{"compound": "Pt7Ru5", "space_group": "Cm", "system": "substitutional gold impurity at the platinum site (site 1 of 7), 1 in 21", "method": "r2SCAN meta-GGA", "density of states within about 0.4 eV of the Fermi energy [states/eV per atom]": 0.995}
{"compound": "LaMn4Si4Y", "space_group": "P4/mmm", "system": "neutral manganese-on-silicon antisite (5-fold site), 30-atom cell", "method": "r2SCAN meta-GGA", "remark": "doubtful", "density of states within about 0.4 eV of the Fermi energy [states/eV per atom]": 0.643, "spin polarisation of the electronic states near the Fermi level [%]": -27.61, "total spin magnetic moment of the cell [Bohr magnetons]": 23.75, "highest spin magnetic moment among all atomic sites [Bohr magnetons]": 3.521}
{"compound": "AgSSeY", "space_group": "P21", "method": "HSE06 hybrid DFT", "a-axis lattice constant [Å]": 4.186, "lattice parameter b [Å]": 6.666, "lattice parameter c [Å]": 6.668, "crystal density [g cm⁻³]": 5.496, "average nearest-neighbour interatomic distance [Å]": 2.668, "conventional unit cell angle β [°]": 91.14}
{"compound": "AuCo2CuSn4", "space_group": "P-3m1", "method": "SevenNet-0 (machine-learned potential)", "elastic stiffness constant C44 [GPa]": 34.90, "ν_VRH": 0.378, "v_L (polycrystal) [km s⁻¹]": 3.786, "shear sound speed (polycrystalline) [km s⁻¹]": 1.676, "θ_D from elastic constants [K]": 210.6}
{"compound": "Cd5Hg4S6Te4Zn", "space_group": "Cm", "method": "r2SCAN meta-GGA", "avg. distance from Cd to its 4 NNs [Å]": 2.643, "avg. distance from Zn to its 4 NNs [Å]": 2.554}
{"compound": "MnTa2W", "space_group": "Pmma", "method": "TPSS", "density of states within about 0.4 eV of the Fermi energy [states/eV per atom]": 0.559}
{"compound": "CrO4Sc", "space_group": "I41/amd", "system": "substitutional tungsten impurity at the chromium site, 1 in 6", "method": "r2SCAN+rVV10", "density of states within about 0.4 eV of the Fermi energy [states/eV per atom]": 0.253, "spin polarisation of the electronic states near the Fermi level [%]": 99.93, "total spin magnetic moment of the cell [Bohr magnetons]": 6, "highest spin magnetic moment among all atomic sites [Bohr magnetons]": 1.155}
{"compound": "Ca2InIr2", "system": "thin film exposing the (100) face, about 10 Å thick (on the ordered crystal's own axes)", "method": "DFT-LDA", "E_vac − E_F [eV]": 2.57}
{"compound": "Ba6MoO18W3", "space_group": "R3", "method": "r2SCAN meta-GGA", "effective mass of electrons [m_0]": 5.16}
{"compound": "Al3AsGaP3", "space_group": "Pm", "system": "neutral arsenic vacancy, 32-atom cell, from the pure elements", "method": "DFT (PBEsol)", "defect formation energy [eV]": 3.38}
{"compound": "BPSe4(100) slab", "space_group": "I-4", "system": "5.6 Å film", "method": "optB86b-vdW", "IP [eV]": 5.77}
{"compound": "Al4Ca2GePd3", "space_group": "P-4m2", "system": "substitutional strontium impurity at the calcium site, 1 in 8", "method": "GAM", "density of states within about 0.4 eV of the Fermi energy [states/eV per atom]": 0.454}
{"compound": "CaNi2Zn3", "space_group": "P6/mmm", "system": "substitutional iron impurity at the nickel site, 1 in 12", "method": "DFT (PBEsol)", "substitution energy E_sub [eV]": 1.06}
{"compound": "BaMgS2O8", "space_group": "R-3", "system": "V substituting for S, 16.7% V", "method": "DFT (PBEsol)", "total spin magnetic moment of the cell [Bohr magnetons]": 1, "highest spin magnetic moment among all atomic sites [Bohr magnetons]": 0.186}
{"compound": "Pt4Si4TiZr2", "space_group": "Immm", "method": "SCAN+rVV10", "atomic volume [Å³ per atom]": 15.6}
{"compound": "InPd3(0001) slab", "space_group": "P63/mmc", "system": "6.8 Å film", "method": "rev-vdW-DF2", "remark": "doubtful: it includes the strain energy of another functional's geometry", "surface formation energy [J/m^2]": 1.44}
{"compound": "Bi4Sb2SeTe8", "space_group": "Cm", "system": "isolated sheet, 2 layers", "method": "sX-LDA", "computed minimum direct band gap [eV]": 0.760}
{"compound": "Pt2S7Sn2Te", "space_group": "Cm", "system": "neutral sulfur vacancy (site 5 of 5), 24-atom cell, from the pure elements", "method": "MACE-MPA-0 (machine-learned potential)", "defect formation energy [eV]": 1.61}
{"compound": "NiPt14V", "space_group": "P4/mmm", "system": "neutral platinum vacancy (site 2 of 5), 32-atom cell", "method": "r2SCAN meta-GGA", "density of states within about 0.4 eV of the Fermi energy [states/eV per atom]": 1.181, "spin polarisation of the electronic states near the Fermi level [%]": 0.72, "highest spin magnetic moment among all atomic sites [Bohr magnetons]": 1.383}
{"compound": "Bi2SY3(10-10) slab", "space_group": "P-3m1", "system": "14.6 Å film", "method": "HSEsol", "remark": "doubtful: it includes the strain energy of another functional's geometry", "surface formation energy [J/m^2]": 1.26}
{"compound": "As5PY6", "space_group": "C2/m", "system": "neutral arsenic vacancy (site 3 of 3), 36-atom cell, from the pure elements", "method": "DFT (PBEsol)", "defect formation energy [eV]": 3.26}
{"compound": "TaW7", "space_group": "P-4m2", "system": "neutral tungsten vacancy (site 1 of 3), 32-atom cell, W-rich", "method": "HSE06 hybrid DFT", "remark": "doubtful: it includes the strain energy of another functional's geometry", "defect formation energy [eV]": 4.77}
{"compound": "Ba4I4Te(110) slab", "space_group": "C2/m", "system": "9.2 Å film", "method": "HISS+SOC", "computed E_g [eV]": 0.23}
{"compound": "AlZr4(110) slab", "space_group": "I4/m", "system": "14.9 Å film", "method": "DFT (PBEsol)", "density of states within about 0.2 eV of the Fermi energy [states/eV per atom]": 1.345}